First-principles data

Calculations on Zn2(TeO3)F2 [Pnma, No. 62] with r2SCAN yield a first-neighbor distance r(Te–O) of 1.87 Å, a first-neighbor distance r(Zn–O) of 2.01 Å and a first-neighbor distance r(Zn–F) of 2.10 Å.

Calculations on Ga2CrS4 [P-1, No. 2] with r²SCAN+rVV10 shifted to the HSE06 gap yield a calculated onset energy in excess of the band gap E_g of 0.02 eV, an energy at which direct absorption first reaches 10 per micrometre of 1.32 eV, an α_dir(589 nm) of 13 per μm and an ideal solar cell efficiency for a 0.5 μm thick absorber with direct absorption only of 28.3 %.

With r²SCAN+rVV10, we obtain for (NH4)4(CO3)(HCO3)2·H2O [Fmm2, No. 42] an EFG tensor eigenvalue V_zz for N of -0.28 ×10²¹ V/m², a η of the EFG at N of 0.53, a magnitude of e²qQ/h at the N site of 0.137 MHz and a highest N NQR frequency of 0.121 MHz.

With r²SCAN+U+rVV10, we obtain for CuMn2O6 [P-31m, No. 162] a reflectivity at 450 nm of 25 %, a reflectivity at 550 nm of 27 %, a reflectivity at 633 nm of 25 % and a reflectivity at 650 nm of 25 %.

Calculations on Rb3K3PuBr8 [R-3m, No. 166] with r²SCAN+U yield an average QTAIM atomic volume of Rb of 29.7 Å3, an average QTAIM atomic volume of K of 22.8 Å3, an average QTAIM atomic volume of Pu of 25.5 Å3 and an average QTAIM atomic volume of Br of 46.6 Å3.

With r2SCAN, we obtain for Mg5Au4Zn4 [I4/m, No. 87] a L* value of 91, a color coordinate a* of -1, a CIELAB b* of 0.00 and a CIELAB chroma C* of 1.

Calculations on Ba2RhSbO6 [Fm-3m, No. 225] with r2SCAN yield an electron occupation of the 5p subshell per barium atom of 5.9, a mean energy of the filled barium 5p states measured from the Fermi level of -11.21 eV, an electron occupation of the 4d subshell per rhodium atom of 7.3, a mean energy of the filled rhodium 4d states measured from the Fermi level of -2.40 eV, an electron occupation of the 5s subshell per antimony atom of 0.6 and a mean energy of the filled antimony 5s states measured from the Fermi level of -9.30 eV.

With HSE06, we obtain for NpH2F4 [P2/m, No. 10] a calculated direct gap E_g^dir of 3.52 eV.

With r2SCAN, we obtain for Er2Ni3B6 [Cmmm] a C44 of 155 GPa, a C55 of 172 GPa and a C66 of 147 GPa.

With r2SCAN, we obtain for Rb6CuF12 [R-3] an electron effective mass for density of states calculations of 6.7 m₀, an effective DOS N_c (T = 300 K) of 4.4e+20 per cm³, a separation between the lowest conduction band and the next one of the same spin of 0.00 eV, a density of states effective mass of holes of 22 m₀, an effective density of states at the valence band edge at 300 K of 2.6e+21 per cm³ and an energy separation to the next valence band of the same spin of 0.00 eV.

Calculations on SrSe2 [I4/mcm] with r²SCAN+rVV10 yield a shortest Se–Se bond length of 2.40 Å and a first-neighbor distance r(Sr–Se) of 3.20 Å.

Calculations on Sc8Ga2Si [C2/m, No. 12] with r2SCAN yield a cell volume per atom of 21.5 Å^3/atom.

With r2SCAN, we obtain for La2PdPt2 [Immm, No. 71] a La 5d partial density of states at the Fermi level per eV per La atom of 0.69, a La 4f partial density of states at the Fermi level per eV per La atom of 0.067, a Pd 4d partial density of states at the Fermi level per eV per Pd atom of 0.16 and a Pt 5d partial density of states at the Fermi level per eV per Pt atom of 0.18.

With r2SCAN, we obtain for Y5Ni2Zn [I4/mcm, No. 140] an electron occupation of the 4d subshell per yttrium atom of 2.2, a mean energy of the filled yttrium 4d states measured from the Fermi level of -1.55 eV, an electron occupation of the 3d subshell per nickel atom of 8.9, a mean energy of the filled nickel 3d states measured from the Fermi level of -1.98 eV, an electron occupation of the 3d subshell per zinc atom of 9.9 and a mean energy of the filled zinc 3d states measured from the Fermi level of -7.05 eV.

Calculations on Ni3Ir [Imm2] with r2SCAN yield a free-carrier plasma frequency of 4.78 eV, a v_F,rms of 2.79 ×10⁵ m/s, a ρ_0λ product of 7.49 ×10⁻¹⁶ Ω m², a minimum plasma energy ħω_p of 3.16 eV, a largest principal plasma frequency of 5.88 eV and a ρ_0λ along the best axis of 5.51 ×10⁻¹⁶ Ω m².

With r²SCAN+rVV10, we obtain for CsCoAmSe3 [Cmcm, No. 63] a net magnetic moment μ of 0.00 Bohr magnetons per atom.

Calculations on HfCoPdZn [F-43m, No. 216] with r2SCAN yield a D(E_F) of 0.33 per eV per atom.

With r2SCAN, we obtain for La12ScSn3 [P4/mmm, No. 123] (remark: metallic, and in good metals electrons carry most of the heat) a K/G of 1.70, a longitudinal sound velocity of 3.21 km s⁻¹, a transverse acoustic velocity of 1.84 km s⁻¹, a mean sound velocity v_m of 2.05 km s⁻¹, a θ_Debye of 191 K and a minimum lattice thermal conductivity κ_min of 0.38 W/m-K.

With r2SCAN, we obtain for Ag2Au8Sn [C2/m, No. 12] an electron occupation of the 4d subshell per silver atom of 9.9, a mean energy of the filled silver 4d states measured from the Fermi level of -4.56 eV, an electron occupation of the 5d subshell per gold atom of 9.8, a mean energy of the filled gold 5d states measured from the Fermi level of -4.45 eV, an electron occupation of the 5s subshell per tin atom of 1.7 and a mean energy of the filled tin 5s states measured from the Fermi level of -7.37 eV.

Calculations on SrGa4O7 [Pmn21, No. 31] with r2SCAN yield a mean net atomic charge of Sr from Bader analysis of 1.72 e, a mean net atomic charge of Ga from Bader analysis of 1.92 e and a mean net atomic charge of O from Bader analysis of -1.34 e.

With r2SCAN, we obtain for V5GaC2 [Immm] a C44 of 100 GPa, a C55 of 141 GPa and a C66 of 76.6 GPa.

With r2SCAN, we obtain for CaCu2Al3 [P6/mmm, No. 191] a C11 of 166 GPa, a C12 of 41.2 GPa, a C13 of 46.6 GPa, a C33 of 206 GPa and a C44 of 73.1 GPa.

With r²SCAN+rVV10, we obtain for C18H14FNO3S [P-1, No. 2] a first-neighbor distance r(H–N) of 1.02 Å, a first-neighbor distance r(C–H) of 1.08 Å, a first-neighbor distance r(C–F) of 1.34 Å, a first-neighbor distance r(C–O) of 1.37 Å, a shortest C–C bond length of 1.38 Å and a first-neighbor distance r(O–S) of 1.43 Å.

Calculations on Ta3Nb2W [P21/m] with r2SCAN yield an absorption cross section per unit volume of a small sphere in water from 400 to 700 nm of 14 μm²/μm³ and an absorption cross section per unit volume of a small sphere in water from 700 to 1350 nm of 5.3 μm²/μm³.

With r2SCAN, we obtain for TaV2Fe3 [P4/mmm] an absorption cross section per unit volume of a small sphere in water from 400 to 700 nm of 11 μm²/μm³ and an absorption cross section per unit volume of a small sphere in water from 700 to 1350 nm of 5.0 μm²/μm³.

Calculations on AgCN4H4 [P-1, No. 2] with r²SCAN+rVV10 yield an effective mass of electrons of 1.50 m₀.

With r2SCAN, we obtain for CaLa3Pd8 [R3m, No. 160] an absorption cross section per unit volume of a small sphere in water from 400 to 700 nm of 14 μm²/μm³ and an absorption cross section per unit volume of a small sphere in water from 700 to 1350 nm of 5.2 μm²/μm³.

Calculations on Cd2SbBr [I-42d, No. 122] with r²SCAN+rVV10 yield an electron occupation of the 4d subshell per cadmium atom of 10, a Cd 4d-band center vs. VBM (occupied states) of -8.26 eV, an electron occupation of the 5s subshell per antimony atom of 1.8, a Sb 5s-band center vs. VBM (occupied states) of -8.44 eV, an electron occupation of the 5p subshell per antimony atom of 4.5 and a Sb 5p-band center vs. VBM (occupied states) of -1.22 eV.

With r2SCAN, we obtain for Y5GaAl4 [P4/mmm, No. 123] a ρλ along the worst axis of 29.4 ×10⁻¹⁶ Ω m².

With r2SCAN, we obtain for Y5Pt2Sb [I4/mcm, No. 140] a reflection dip wavelength λ_dip of 500 nm and a dip reflectance of 33 %.

With r2SCAN, we obtain for Ba2LaVO6 [Fm-3m, No. 225] an EFG tensor eigenvalue V_zz for Ba of 0.00 ×10²¹ V/m², an EFG tensor eigenvalue V_zz for La of 0.00 ×10²¹ V/m², an EFG tensor eigenvalue V_zz for V of 0.00 ×10²¹ V/m², an EFG tensor eigenvalue V_zz for O of 0.37 ×10²¹ V/m², a η of the EFG at O of 0.00 and a magnitude of e²qQ/h at the O site of 0.228 MHz.

With r2SCAN, we obtain for the Mössbauer signal from 193Ir nuclei in La2RhIrP2O2 [P-4m2, No. 115] an iridium isomer shift referenced to metallic iridium of -0.25 mm/s.